| crystal | system | theory | remark | segregation energy from a substitutional site in bulk W (negative if bound) (most stable site) [eV] |
|---|---|---|---|---|
| Al at the Σ9 symmetric tilt boundary with GB plane (114) and tilt axis [1-10] in bcc W | A = 0.85 nm² per solute | PBEsol | the same calculation in r2SCAN missed its lab check | -0.63 |